Simulation summary

| crystal | space group | theory | density of states within about 0.2 eV of the Fermi level [states/eV per atom] | mean Fermi velocity [10⁵ m/s] |
|---|---|---|---|---|
| BaAu2 | P6/mmm | HSE12s | 0.275 | 7.937 |